{"compound": "TiTaO4", "space_group": "P2/c", "system": "(010) surface, 5.6 Å film", "method": "r²SCAN", "CBM depth below vacuum [eV]": 3.9}
{"compound": "Y3Co2Sn3", "space_group": "C2/m", "method": "HSE12s", "calculated energy band gap [eV]": 0.0}
{"compound": "BiSF", "space_group": "No. 156", "system": "two-dimensional structure, 3 layers", "method": "LDA", "remark": "doubtful: the gap is so narrow that the bands may be crossed or inverted", "calculated energy band gap [eV]": 0.1}
{"compound": "SrZn2Al5(010) surface", "space_group": "No. 71", "system": "7.3 Å film", "method": "r²SCAN", "average nearest-neighbor distance [Å]": 2.640, "geometric slab thickness excluding atomic radii [Å]": 6.042, "shortest interatomic distance [Å]": 2.530}